First-principles data

Hg on Al's site in wurtzite AlN (P63mc) (charge -1, atom: Al with 4 N at 1.83 to 1.91 Å, 3.1 Å from the defect) was studied in PBEsol ΔSCF on r2SCAN geometries (remark: such values missed their lab check, which had only other elements), where its Al 2p core-level shift relative to the perfect crystal equals -0.64 eV.
The etch step (*Ge)2(*SiF)GeF + F2(g) → (*Ge)(*SiF)GeF2 + *GeF (F2 breaking the Ge-Ge back bond) on Si0.5Ge0.5(100)-(2×1) slab with every dimer atom bonded to a single F (periodic surface cell, 1.22 nm² in area) was studied in RPBE//r2SCAN+rVV10 (remark: not checked against measurements; one random arrangement of the alloy), where its adsorption energy before reaction (negative if bound) equals 0.24 eV and its reaction energy from the separated reactants to the product equals -4.94 eV.